Computed values

tetragonal MnAuIn (space group No. 107)
functional: PBEsol
theoretical VBM–CBM gap: 0.00 eV

monoclinic ZrNbSe₃Te (space group No. 6)
functional: HSE12s
theoretical VBM–CBM gap: 0.00 eV

tetragonal ZnBr₂ (space group No. 122)
functional: r2SCAN
theoretical VBM–CBM gap: 3.90 eV

orthorhombic Mg₂MoO₅ (space group No. 63), at 10 GPa
functional: HSE06
theoretical VBM–CBM gap: 3.03 eV

AgNaIn2Te4 (space group Pmm2)
functional: HSE06
theoretical VBM–CBM gap: 0.98 eV

trigonal Sr₃Mg₂Ag₂Bi₄ (space group No. 164), +2.4% biaxial strain in the (0001) plane
functional: SCAN0
theoretical VBM–CBM gap: 0.56 eV

tetragonal Pb₃Mg₂S₅ (space group No. 139)
functional: r2SCAN
theoretical VBM–CBM gap: 0.96 eV

orthorhombic Hf₂CrSi₆ (space group No. 21)
functional: TPSS
theoretical VBM–CBM gap: 0.00 eV

monoclinic C₆H₆N₂O₄S (space group No. 9), +2.25% shear strain between [001] and [010]
functional: GLLB-SC
theoretical VBM–CBM gap: 4.06 eV

monoclinic C₆Cl₄S₄ (space group No. 14)
functional: r²SCAN+D3(BJ)
theoretical VBM–CBM gap: 1.23 eV

IrIn2 (space group Fm-3m)
functional: BLYP
theoretical VBM–CBM gap: 0.00 eV

orthorhombic Hf₂Zr₄RuSn₂ (space group No. 38)
functional: HSE06
theoretical VBM–CBM gap: 0.00 eV

trigonal Li₂GeF₆ (space group No. 150)
functional: GW (G0W0@r²SCAN)
theoretical VBM–CBM gap: 11.68 eV

Cu2HfSSe2 (space group C2/m), -2.4% uniaxial strain along [010]
functional: HSE06
theoretical VBM–CBM gap: 1.39 eV

tetragonal CaMnAsH (space group No. 129), at 15 GPa
functional: v2-sregTM
theoretical VBM–CBM gap: 0.00 eV

monoclinic CdClI (space group No. 12)
functional: r²SCAN+rVV10
theoretical VBM–CBM gap: 2.98 eV